Compound  Symmetry  Case  Method  Remark  Result
Mg-Ir-Pt-Zn compound MgIrPtZn  F-43m, cubic  -  LDA  -  volume 13.7 Å³ per atom
Pd2AuIn  P4/mmm  -  PBEsol  -  lowest optical phonon at the zone centre (negative if imaginary) 101.2 cm⁻¹
Rh-Pt-Ga compound Rh2PtGa  P4/mmm, tetragonal  cell parameters taken from Rh2PtSn  PBEsol  without LO-TO splitting  top optical phonon 174 cm⁻¹
cesium bismuth indium bromide CsBiIn2Br6  R3, rhombohedral  -  PBEsol  -  mean electron mass 0.89 electron masses